Within r2SCAN, ordered Hf0.5Zr0.25Ti0.25O2 (space group C222, No. 21) (remark: doubtful: it includes the strain energy of another functional's geometry) is found to have an energy of mixing from HfZrO4 and HfTiO4 in the I-4m2 structure of 5.538 meV/atom.